Ti(SO<sub>3</sub>)<sub>2</sub> in No. 14, at a temperature of 300 K
functional: r2SCAN+U
median lifetime (heat carriers along the best direction): 1.6 ps

K<sub>2</sub>Pd(SO<sub>4</sub>)<sub>2</sub> in No. 2, at a temperature of 300 K
functional: r²SCAN
median lifetime (heat carriers along the worst direction): 4.0 ps

KAlP<sub>4</sub>O<sub>12</sub> in No. 12, at a temperature of 300 K
functional: r²SCAN
median lifetime (heat carriers along the best direction): 2.3 ps